Simulation summary

Within r2SCAN+rVV10, FeO4Ta in P2/c, #13 is found to have a volume per atom of 11 Å^3/atom. Within r²SCAN, BeGeN2 in P41212 is found to have a ΔEf of -0.7 eV/atom. Cu3Ho4Os in Im-3m, #229 was studied in r²SCAN, where its volume per atom equals 20 Å^3/atom. BiCa2F7 in Imm2, #44 was studied in HSE06, where its calculated E_gap equals 6.8 eV. Within r²SCAN, CeGe2Ru2 in I4/mmm, #139 is found to have a crystal density of 8.87 g cm⁻³, an energy above the convex hull of competing phases of -66 meV atom⁻¹, an atomization energy per atom of 5.58 eV/atom and a total density of states (TDOS) at EF of 0.58 per eV per atom. Within PBEsol, Cu2O5Sr2 in P4/mmm, #123 is found to have a calculated E_gap of 0.0 eV. BeCu2S4Si in Pmn21, #31 was studied in PBE, where its volume per atom equals 17 Å^3/atom. Within r2SCAN+rVV10, Tl2WO2F4 in C2 is found to have a crystal density of 8.02 g cm⁻³, an energy above the convex hull of competing phases of -58 meV atom⁻¹ and an atomization energy per atom of 4.86 eV/atom. Within HSE06, AgInS6Sn2 in P-31m, #162 is found to have a ΔEf of -0.4 eV/atom. VMnSi4 in Cmmm was studied in r²SCAN, where its crystal density equals 5.11 g cm⁻³, its energy above the convex hull of competing phases equals 28 meV atom⁻¹, its atomization energy per atom equals 4.74 eV/atom and its total density of states (TDOS) at EF equals 0.13 per eV per atom. Ag2P2Si in I-42d, #122 (species: CdP2 CuP2, start: crystal) was studied in r²SCAN, where its energy given off on taking up solid CdP2 equals 0.12 eV per formula unit of CdP₂, its gravimetric CdP2 uptake in the first step equals 57 %, its energy given off on taking up solid CuP2 equals 0.21 eV per formula unit of CuP₂ and its gravimetric CuP2 uptake in the first step equals 20.5 %. KIn(SO4)2 in R-3 was studied in r²SCAN, where its volume per atom equals 14 Å^3/atom. GaIn2MnO6 in R3m, #160 was studied in r²SCAN, where its energy above the convex hull of competing phases equals 21 meV atom⁻¹. hexagonal FeMnP was studied in PBE, where its ΔEf equals -0.5 eV/atom. Within r²SCAN, MgS in P3m1 is found to have a ΔEf of -1.6 eV/atom. When MgS (Fm-3m) is measured, the formation enthalpy is -346 kJ/mol (298.15 K). Within r²SCAN, CaO9Ti4 in P4/m, #83 is found to have a total magnetic moment per atom of 0.0 μB per atom.